Cd9 O2 S7 in P-4m2 by r2SCAN+rVV10 => volume per atom 22.6 Å3/atom
titanium dioxide (110) (P42/mnm)/cubic gallium nitride (110) interface, coincidence cell 2 by r2SCAN+rVV10 with HSE06 band edges => VBO (TiO2 − GaN) -2.08 eV, CBO (TiO2 − GaN) -1.71 eV; vs experiment: the interface of GaN with TiO2: valence band offset 0.09 eV (GaN's edge is the higher, oxidised Ti film, XPS), conduction band offset 0.34 eV (GaN's edge is the higher, oxidised Ti film, XPS)